DFT results

With HSE06, we obtain for AlGaInN3 (Cm, no. 8) a theoretical band gap Eg of 2.43 eV.